Simulation summary

Crystal  Space group  System  Functional  Remark  Result
tetragonal Cd$_3$Mg$_5$S$_8$  P$\bar{4}$  point defect Au$_{Cd}$ (site 1 of 2), 1 in 6  mBJ  -  net μ$_{spin}$ per cell 1 Bohr magnetons; maximum local spin moment 0.321 Bohr magnetons
IrPt2  P-3m1  (10-10) surface, 12.0 Å film  DFT-HSE06  -  work function 5.52 eV
Cr$_2$V$_3$W$_6$  -  slab model of the (110) surface, about 8 Å thick (on the ordered crystal's own axes), with Mo for the outermost Cr  DFT-HSE06  -  work function 4.60 eV
tetragonal tungsten(VI) oxide  P4/nmm  point defect Ga$_{W}$, 1 in 8  DFT-PBEsol  -  ΔE$_{sub}$ 7.41 eV
orthorhombic C$_2$Ge$_5$Si$_3$  Imm2  (010) face, 3.6 Å film  HISS  doubtful  density of states N(E) averaged over approximately E$_F$ ± 0.2 eV 0.201 states/eV per atom
RbLiCl2  P4/nmm  -  HISS  doubtful: the cell is unstable against strain in DFT  elastic stiffness constant C$_{11}$ 26.95 GPa; elastic stiffness constant C$_{12}$ 34.21 GPa; elastic stiffness constant C$_{13}$ 5.91 GPa; elastic stiffness constant C$_{33}$ 38.29 GPa; elastic stiffness constant C$_{44}$ 6.52 GPa
tetragonal Ba$_4$Ga  I4/m  neutral point defect H$_{i}$, 25-atom cell  DFT-r2SCAN  -  density of states N(E) averaged over approximately E$_F$ ± 0.4 eV 0.930 states/eV per atom
tetragonal RhY$_3$Zn$_2$  P4/mmm  neutral point defect Zn$_{Y}$ (14-fold site), 24-atom cell  DFT-r2SCAN  -  mean radial shift ⟨Δr⟩ of the defect's first neighbours (negative if inward) -0.121 Å; maximum atomic displacement in the host lattice 0.370 Å